Calculated properties

When P substituting for O (site 2 of 4) in BiIO4 (space group Pca21) (1 in 16) is calculated with OFR2 (remark: doubtful: it includes the strain energy of another functional's geometry), the substitutional energy is 4.27 eV.
We ran rev-vdW-DF2 on ordered P2Se2.75S0.25 (space group P1) (remark: doubtful: it relaxed to a cell whose proportions differ from the given one's by over 8%) and found that its V/N is 24.0 Å^3/atom.
We ran GGA-PBEsol on Mg2Zr4In9Pb (space group P1) (far pair) and found that its density of states within about 0.4 eV of the Fermi energy is 0.491 states/eV per atom and its pair interaction energy E_int (negative values indicate attraction) is -0.069 eV.
When a neutral Ge-on-C antisite in Sc4InGeC2 (space group P-6m2) (32-atom cell, from the pure elements) is calculated with DFT-LDA (remark: doubtful: it includes the strain energy of another functional's geometry), the defect formation energy is 1.45 eV.